First-principles data

[PBEsol] δ′-NbN, under uniaxial strain of +1.6% in the [0001] direction, other dimensions fixed: resistivity ρ at 300 K = 16.8 μΩ·cm [experiment: unstrained NbN (phase not stated): resistivity 78 μΩ cm]
[r2SCAN] cobalt nickel silicide Co3NiSi8 (space group Pm-3m, #221), biaxially strained by +4.5% in the (110) plane, cell otherwise fixed: resistivity ρ at 300 K = 13.0 μΩ·cm
[r2SCAN] scandium tin oxide Sc6Sn2O (space group P-3m1, #164): resistivity ρ at 300 K = 72.4 μΩ·cm
[r2SCAN] ordered TaGe0.5Si1.5 (space group P4/nmm, #129): resistivity ρ at 300 K = 10.5 μΩ·cm [experiment: TaGe0.5Si1.5 (alloy, P6222): resistivity 73 μΩ cm (298 K)]